rhombohedral Al2GaO6Sc (R3, rhombohedral), Co_Al center (site 2 of 2), 1 in every 8 substituted by DFT (PBEsol) => lattice parameter a 4.988 angstrom, cell length c 13.34 angstrom, average distance from the dopant site to its 6 nearest neighbors 1.929 angstrom, relative change in volume per atom -0.082 %